Crystal & Symmetry & Theory & Remark & Energy relative to the composition-weighted average of Y4As3Sb and Y4P3Sb in their Cmmm forms [meV per atom] \\
\hline
Y4As2PSb & Cmmm & HSE06 hybrid DFT & doubtful: it includes the strain energy of another functional's geometry & -8.067 \\
orthorhombic Y4AsP2Sb & Cmmm & vdW-DF-C09 & doubtful: it includes the strain energy of another functional's geometry & 17.32 \\